Calculated properties

Compound  Symmetry  Theory  Result
Mg2SiTe4  I-42m  HSEsol+SOC  theoretical energy gap 2.14 eV
CaRbCsH4  I4mm  r2SCAN meta-GGA  harmonic mean of the directional hole effective masses 1.248 m_e; G_H 11.48 GPa; isotropic Young's modulus in the Voigt–Reuss–Hill (VRH) scheme 28.21 GPa; C11 39.01 GPa; C12 8.51 GPa